When the reaction O-H* + Hf(NMe2)4 → O-Hf(NMe2)3* + HNMe2 (Hf(NMe2)4 = tetrakis(dimethylamido)hafnium) at a full inhibitor layer of (3-aminopropyl)triethoxysilane (bound by APTES + H* → SiC7H18NO2* + C2H6O; 1.7 per nm²) on a-HfO2 with an OH site density of 6.7 sites/nm² (1.19 nm² cell, gas at 10 Pa) is calculated with transition-state theory on rev-vdW-DF2//r²SCAN+rVV10 (remark: not checked against measurements; from a constrained structure, not a true saddle; one patch of a glass that a learned potential made; the separated products may be too high; the true top may be higher; with estimated vibrations), the log10(r_net / s⁻¹) per site at 150 °C, competing reactions neglected is -17.4, the log10(r_net / s⁻¹) per site at 250 °C, competing reactions neglected is -15.1 and the log10(r_net / s⁻¹) per site at 350 °C, competing reactions neglected is -13.5.

When the reaction Ru(tmm)(CO)3 → Ru(tmm)(CO)2* + CO* (Ru(tmm)(CO)3 = tricarbonyl(trimethylenemethane)ruthenium) at a full inhibitor layer of (dimethylamino)trimethylsilane (bound by SiMe3(NMe2) → SiC5H14N* + ½ H2; 2.0 per nm²) on bare Cu(100) (1.01 nm² cell, gas at 10 Pa) is calculated with transition-state theory on rev-vdW-DF2//r²SCAN+rVV10 (remark: not checked against measurements; the product can fall back, so it assumes a further step that takes 1 s; with estimated vibrations), the log10(r_net / s⁻¹) per site at 150 °C, competing reactions neglected is -22.6, the log10(r_net / s⁻¹) per site at 250 °C, competing reactions neglected is -20.7 and the log10(r_net / s⁻¹) per site at 350 °C, competing reactions neglected is -19.5.

When the reaction Ta(NtBu)(NMe2)3 → C10H26N4Ta* + H* (by C-H scission; Ta(NtBu)(NMe2)3 = (tert-butylimido)tris(dimethylamido)tantalum) at a full inhibitor layer of aniline (bound by aniline → C6H6N* + ½ H2; 2.7 per nm²), less one molecule per cell, on clean (110) facet of W (1.48 nm² cell, gas at 10 Pa) is calculated with transition-state theory on r²SCAN+rVV10 (remark: not checked against measurements; assumes that the H is carried off; its electronic state is in doubt; with estimated vibrations), the log10(r_net / s⁻¹) per site at 150 °C, competing reactions neglected is 1.2, the log10(r_net / s⁻¹) per site at 250 °C, competing reactions neglected is -0.3 and the log10(r_net / s⁻¹) per site at 350 °C, competing reactions neglected is -1.3.

When the reaction C3H4F3S* → C3H3F3 + SH* at a full inhibitor layer of CF3C2H4SH (bound by CF3C2H4SH → C3H4SF3* + ½ H2; 5.7 per nm²) on clean (0001) facet of Ru (1.57 nm² cell) is calculated with transition-state theory on rev-vdW-DF2//r²SCAN+rVV10 (remark: r2SCAN+rVV10 missed its lab check on layers' densities and losses; the loss may only thin the layer; with estimated vibrations), the log10(r_net / s⁻¹) per site at 150 °C, competing reactions neglected is -8.6, the log10(r_net / s⁻¹) per site at 250 °C, competing reactions neglected is -4.5, the log10(r_net / s⁻¹) per site at 350 °C, competing reactions neglected is -1.6 and the log10(r_net / s⁻¹) per site at 450 °C, competing reactions neglected is 0.4.

When the reaction Ru(chd)(CO)3 → Ru(chd)(CO)2* + CO* (Ru(chd)(CO)3 = tricarbonyl(1,3-cyclohexadiene)ruthenium) at a full inhibitor layer of trimethoxy(propyl)silane (bound by Si(nPr)(OMe)3 → SiC5H13O2* + CH3O*; 1.7 per nm²), less one molecule per cell, on bare (100) face of TiN (1.78 nm² cell, gas at 10 Pa) is calculated with transition-state theory on r²SCAN+rVV10 (remark: not checked against measurements; the product can fall back, so it assumes a further step that takes 1 s; with estimated vibrations), the log10(r_net / s⁻¹) per site at 150 °C, competing reactions neglected is -5.5, the log10(r_net / s⁻¹) per site at 250 °C, competing reactions neglected is -7.4 and the log10(r_net / s⁻¹) per site at 350 °C, competing reactions neglected is -8.6.

We ran transition-state theory on optB88-vdW//r²SCAN+rVV10 on the reaction Ta(NtBu)(NMe2)3 → Ta(NtBu)(NMe2)2* + NMe2* (Ta(NtBu)(NMe2)3 = (tert-butylimido)tris(dimethylamido)tantalum) at a full inhibitor layer of butanethiol (bound by BuSH → C4H9S* + ½ H2; 5.9 per nm²) on bare Mo(110) (1.54 nm² cell, gas at 10 Pa) (remark: not checked against measurements; from a constrained structure, not a true saddle; the final products' energy is unknown; with estimated vibrations) and found that its log10(r_net / s⁻¹) per site at 150 °C, competing reactions neglected is -94.9, its log10(r_net / s⁻¹) per site at 250 °C, competing reactions neglected is -78.0 and its log10(r_net / s⁻¹) per site at 350 °C, competing reactions neglected is -66.4.

We ran transition-state theory on HSE06-D3(BJ)//r²SCAN+rVV10 on the reaction Ru(PhEt)(Et-chd) → Ru(PhEt)* + Et-chd (Ru(PhEt)(Et-chd) = (1-ethyl-1,4-cyclohexadiene)(ethylbenzene)ruthenium) on amorphous Si3N4 with 4.3 F and 4.3 NH per nm² (1.16 nm² cell, gas at 10 Pa) (remark: r2SCAN+rVV10 missed its lab check on sticking probabilities; a higher saddle may lie on the way; a lower path may exist; an approximate top, which may be no true saddle; crowded by its periodic images; its edge-sharing tetrahedra may be unusually reactive; one patch of a glass that a learned potential made; the slab has a lower form) and found that its log10(r_net / s⁻¹) per site at 150 °C, competing reactions neglected is -12.9, its log10(r_net / s⁻¹) per site at 250 °C, competing reactions neglected is -10.5, its log10(r_net / s⁻¹) per site at 350 °C, competing reactions neglected is -8.9 and its log10(r_net / s⁻¹) per site at 450 °C, competing reactions neglected is -7.8.

When the reaction C2H5O* + H2 → EtOH + H* at a full inhibitor layer of ethanol (bound by EtOH + OH* → C2H5O* + H2O; 3.4 per nm²) on amorphous MoO3 with 4.1 OH per nm² (a model of molybdenum's native oxide) (1.46 nm² cell, gas at 10 Pa) is calculated with transition-state theory on optB88-vdW//r²SCAN+rVV10 (remark: r2SCAN+rVV10 missed its lab check on layers' densities and losses; one patch of a glass that a learned potential made; the loss may only thin the layer), the log10(r_net / s⁻¹) per site at 150 °C, competing reactions neglected is -16.1, the log10(r_net / s⁻¹) per site at 250 °C, competing reactions neglected is -12.4, the log10(r_net / s⁻¹) per site at 350 °C, competing reactions neglected is -10.1 and the log10(r_net / s⁻¹) per site at 450 °C, competing reactions neglected is -8.4.

When the reaction C2H6ClSi* + H2 → C2H7ClSi + H* at a full inhibitor layer of dichlorodimethylsilane (bound by SiMe2Cl2 + H* → SiC2H6Cl* + HCl; 2.8 per nm²) on a-SiO2 with an OH site density of 4.1 sites/nm² (1.45 nm² cell, gas at 10 Pa) is calculated with transition-state theory on r²SCAN+rVV10 (remark: this method missed its lab check on layers' densities and losses; one patch of a glass that a learned potential made; the loss may only thin the layer; the slab has a lower form), the log10(r_net / s⁻¹) per site at 150 °C, competing reactions neglected is -27.7, the log10(r_net / s⁻¹) per site at 250 °C, competing reactions neglected is -22.0, the log10(r_net / s⁻¹) per site at 350 °C, competing reactions neglected is -18.1 and the log10(r_net / s⁻¹) per site at 450 °C, competing reactions neglected is -15.3.

We ran transition-state theory on optB88-vdW//r²SCAN+rVV10 on the reaction HfCp(NMe2)3 → Hf(C5H5)(NMe2)2* + NMe2* (HfCp(NMe2)3 = (cyclopentadienyl)tris(dimethylamido)hafnium) on ZnO(0001) (wurtzite, hydroxylated, bridging OH 5.6/nm²) (1.08 nm² cell, gas at 10 Pa) (remark: r2SCAN+rVV10 missed its lab check on sticking probabilities; a lower, reacted state exists; includes a rearrangement of the surface; the adsorbed molecule has a nearly broken bond; the polar slab has an unscreened field; the product can fall back, so it assumes a further step that takes 1 s; the saddle may be that of another motion; with estimated vibrations) and found that its log10(r_net / s⁻¹) per site at 150 °C, competing reactions neglected is 1.7, its log10(r_net / s⁻¹) per site at 250 °C, competing reactions neglected is 1.2, its log10(r_net / s⁻¹) per site at 350 °C, competing reactions neglected is -0.9 and its log10(r_net / s⁻¹) per site at 450 °C, competing reactions neglected is -3.5.

We ran transition-state theory on r²SCAN+rVV10 on the reaction Si3H8 → SiH2(SiH3)* + SiH3* on bare Si0.5Ge0.5(100), with buckled dimers (p(2×2)) (1.22 nm² cell, gas at 10 Pa) (remark: this method missed its lab check on sticking probabilities; a higher saddle may lie on the way; a lower path may exist; an unconfirmed saddle; one random arrangement of the alloy; with estimated vibrations) and found that its log10(r_net / s⁻¹) per site at 150 °C, competing reactions neglected is 4.4, its log10(r_net / s⁻¹) per site at 250 °C, competing reactions neglected is 3.9, its log10(r_net / s⁻¹) per site at 350 °C, competing reactions neglected is 3.2 and its log10(r_net / s⁻¹) per site at 450 °C, competing reactions neglected is 2.4.

We ran transition-state theory on rev-vdW-DF2//r²SCAN+rVV10 on the reaction C3H9Si* + H2O → C3H10OSi + H* at a full inhibitor layer of (dimethylamino)trimethylsilane (bound by SiMe3(NMe2) + H* → SiC3H9* + C2H7N; 2.5 per nm²) on disordered RuO2 adlayer on Ru(0001) with surface OH coverage of 3.8 per nm² (model of native RuOx on Ru) (1.57 nm² cell, gas at 10 Pa) (remark: r2SCAN+rVV10 missed its lab check on layers' densities and losses; a higher saddle may lie on the way; a lower path may exist; its electronic state is in doubt; one patch of a glass that a learned potential made; the loss may only thin the layer; with estimated vibrations) and found that its log10(r_net / s⁻¹) per site at 150 °C, competing reactions neglected is -13.5, its log10(r_net / s⁻¹) per site at 250 °C, competing reactions neglected is -10.9, its log10(r_net / s⁻¹) per site at 350 °C, competing reactions neglected is -9.1 and its log10(r_net / s⁻¹) per site at 450 °C, competing reactions neglected is -7.8.